DFT results

LiPTe2 [R3m]
functional: DFT (PBE)
enthalpy of formation: -0.21 eV atom⁻¹